DFT results

Crystal & Space group & Case & Theory & λep \\
\hline
cubic TiC & - & spin-orbit: if heavy & linear response in r2SCAN & 0.21 \\
Cu3AgBe2 & Imm2 & spin-orbit: if heavy & linear response in r2SCAN & 0.35 \\